Task: estimate the r²SCAN+rVV10 result for the reaction O-H* + SnBr4 → O-SnBr3* + HBr (first ligand exchange) on InGaZnO4 (amorphous, OH coverage 6.9 nm⁻²) (simulation box cross-sectional area: 1.16 nm2) (remark: one patch of a glass that a learned potential made; other bonds change too).
Answer: ZPE correction to the reaction energy from separated reactants to separated products -0.13 eV

Q: What does r²SCAN+rVV10 give for the reaction In (adatom) + Si (top layer) → In (top layer) + Si (adatom) (an adatom's exchange into the top layer) on bare silicon (001) wafer surface, 2×1 reconstructed (slab model with a 2.36 nm² lateral cell) (remark: its electronic state is in doubt)?
A: The ΔZPE of reaction is 0.00 eV.

Task: estimate the r²SCAN+rVV10 result for the etch step (*N)2Si(OH)2 + H2O(g) → (*N)Si(OH)3 + *NH (H2O breaking the Si-N back bond, with a neighbouring group of the surface as the proton's relay; once the site has reacted with 1 H2O) on amorphous Si3N4 with 4.3 NH2 and 4.3 NH per nm² (at the Si that starts bonded to O at 1.65, O at 1.66, N at 1.74 and N at 1.74 Å, whose 1.74 Å bond breaks, 1.16 nm² cell) (remark: its edge-sharing tetrahedra may be unusually reactive; one patch of a glass that a learned potential made; one site of one small amorphous model; the surface is metastable, as it has a lower form).
Answer: zero-point energy correction to the reaction energy relative to the separated reactants 0.11 eV

Q: What does r²SCAN+rVV10 give for the reaction SiCl4(g) + H* → SiCl3* + HCl(g) (exchange with a surface group; the two bonds swap partners) at a surface Sn atom next to Ge on H-covered Ge(001)-2×1 (2.56 nm² cell)?
A: The ZPE correction to the reaction energy, separated reactants → separated products is -0.02 eV.

Q: What does r²SCAN+rVV10 give for the etch step *AlBr + HBr(g) → *AlBr-Br + H (on 1 N), where Br is shared with Al (HBr splitting its H-Br bond; once the site has reacted with 1 HBr) on bare AlN(10-10) (0.93 nm² cell) (remark: other bonds change too; the product isn't quite the equation's)?
A: The zero-point energy correction to the reaction energy relative to the separated reactants is 0.15 eV.

Task: estimate the r²SCAN+rVV10 result for the etch step H(g) → H (on the site's neighbour Ge), with the surface's Ge-Ge parted (the first reaction of H• near the Ge-Ge back bond of (*Ge)(*Si)GeH2; once the site has reacted with 1 H2) on (2×1)-reconstructed Si0.5Ge0.5(100) surface with each dimer atom terminated by one hydrogen atom (near the site: one Ge that starts bonded to Si at 2.39, Ge at 2.43, Ge at 2.44 and Ge at 2.45 Å, 1.22 nm² cell) (remark: one random arrangement of the alloy).
Answer: zero-point energy correction to the reaction energy relative to the separated reactants 0.18 eV

Q: What does r²SCAN+rVV10 give for the reaction WF6 → WF5* + F* (dissociative adsorption) on clean (0001) surface of Ti (slab model with a 1.19 nm² lateral cell) (remark: other bonds change too; r2SCAN+rVV10's magnetism here may be an artefact)?
A: The ZPE correction to the reaction energy, separated reactants → product is -0.05 eV.

Task: estimate the r²SCAN+rVV10 result for the etch step CCl4(g) → CCl3 (on 1 Si) + Cl (on 1 Si), where the CCl3 is held only through its Cl, with no bond from its C to the surface (CCl4 breaking its C-Cl bond) on bare 4H-SiC(11-20) (1.07 nm² cell) (remark: a far lower form of the product probably exists).
Answer: ZPE correction to the reaction energy (separated reactants → product) 0.00 eV